Simulation summary

HSE06 predicts that Sc4Cu2ZnAl (R-3m) has a density of states within about 0.4 eV of the Fermi level of 0.535 states/eV per atom.
HSEsol gives NbPd2 (Immm) a density of states within about 0.4 eV of the Fermi level of 0.490 states/eV per atom.
WC gives AlIn5N4P2 (P3m1) a density of states within about 0.4 eV of the Fermi level of 0.098 states/eV per atom.
HSE06 gives Te at the I position in AgCu2I4 (I-4) (1 in 20) a density of states within about 0.4 eV of the Fermi level of 0.600 states/eV per atom.
GAM gives Ba2CuSn4Zn3 (P-4m2) a density of states within about 0.4 eV of the Fermi level of 0.323 states/eV per atom.
AM05 predicts that Ga2Ni4VZr (P4/mmm) has a density of states within about 0.4 eV of the Fermi level of 0.771 states/eV per atom.
rVV10 gives AsP (R-3m) a density of states within about 0.4 eV of the Fermi level of 0.167 states/eV per atom.
rMS-RPBEl gives a neutral Mg-site vacancy (site 5 of 5) in InMg12Sn3 (P4/mmm) (32-atom cell) (remark: doubtful) a density of states within about 0.4 eV of the Fermi level of 0.362 states/eV per atom.
HSEsol predicts that Ni at the Mn position (3-fold site) in B2Mn6Si (Immm) (1 in 24) has a density of states within about 0.4 eV of the Fermi level of 0.292 states/eV per atom, a spin polarisation near the Fermi level of -10.54 % and a largest spin moment on one atom of 2.954 μB.
HISS gives CoSiTi (P31m) a density of states within about 0.4 eV of the Fermi level of 0.288 states/eV per atom.
PBEsol gives Fe2Co2Al7 (C2/m) a density of states within about 0.4 eV of the Fermi level of 0.601 states/eV per atom, a spin polarisation near the Fermi level of -13.85 %, a shear modulus (Hill average) of 84.47 GPa, a Young's modulus (Hill average) of 212.1 GPa, a largest spin moment on one atom of 0.933 μB and a Poisson's ratio (Hill average) of 0.255.
r²SCAN gives BiGe2Y2 (P4/mbm) a density of states within about 0.4 eV of the Fermi level of 0.507 states/eV per atom.
PBEsol gives a neutral H interstitial in Mo15W (Cmmm) (32-atom cell) a density of states within about 0.4 eV of the Fermi level of 0.659 states/eV per atom.
N12 predicts that AgNaO7Te2 (Imma) has a density of states within about 0.4 eV of the Fermi level of 0.206 states/eV per atom.
optPBE-vdW gives Cs2I6NaV (P-3m1) a density of states within about 0.4 eV of the Fermi level of 0.421 states/eV per atom, a spin polarisation near the Fermi level of 96.04 % and a largest spin moment on one atom of 1.965 μB.
r²SCAN predicts that a neutral Fe-site vacancy in CoFeZr4 (I422) (24-atom cell) has a density of states within about 0.4 eV of the Fermi level of 1.067 states/eV per atom.
HSE06 gives CV3 (Pmmn) a density of states within about 0.4 eV of the Fermi level of 0.405 states/eV per atom.
optB88-vdW predicts that Cd at the Sb position (site 3 of 3) in Mo2Sb3 (C2/m) (1 in 18) (remark: doubtful: the average over energy may be far from the value at the Fermi level itself, and can even change the other way) has a density of states within about 0.4 eV of the Fermi level of 0.507 states/eV per atom.
vdW-DF3-opt2 predicts that a neutral C vacancy in Hf4CN3 (C2/m) (48-atom cell) has a density of states within about 0.4 eV of the Fermi level of 0.284 states/eV per atom.
HSE06 gives a neutral Si-on-Ge antisite in Ge2Si2TaW (P4/mmm) (24-atom cell) a density of states within about 0.4 eV of the Fermi level of 0.192 states/eV per atom.
PBEsol predicts that Sn at the Al position in B8 aluminum monophosphide (1 in 36) has a density of states within about 0.4 eV of the Fermi level of 0.190 states/eV per atom.
PBEsol predicts that Cu8Ni4InSn3 (I4mm) has a density of states within about 0.4 eV of the Fermi level of 0.448 states/eV per atom, a highest zone-centre vibration of the computed cell of 237.6 cm⁻¹ and an energy of mixing from Cu2NiSn and Cu2NiIn in the P4/nmm structure of -0.241 meV/atom.
r²SCAN predicts that PdCu8 (I4/mmm) has a density of states within about 0.4 eV of the Fermi level of 0.281 states/eV per atom.
rMGGAC gives Si substituting for C (site 5 of 5) in TaNb9C5 (P3m1) (20% Si) a density of states within about 0.4 eV of the Fermi level of 0.439 states/eV per atom.